1. ZrSSe (Pm), Nb replacing Zr (Nb_Zr) (next to 4 S and 2 Se), 1-in-8 replacement: rev-vdW-DF2 (remark: doubtful: it includes the strain energy of another functional's geometry) ΔE_sub 2.11 eV
2. CaScSe2 (P4/mmm), Hf substituting for Ca, 1 in 8: r2SCAN ΔE_sub 2.50 eV
3. Mg₄IrPtAl₂ (P-6m2), Pd replacing Pt (Pd_Pt), 1-in-4 replacement: r²SCAN+SOC ΔE_sub 1.00 eV
4. PtNiCuAl₃ (P3m1), Ag replacing Cu (Ag_Cu), 1-in-6 replacement: r2SCAN ΔE_sub 0.81 eV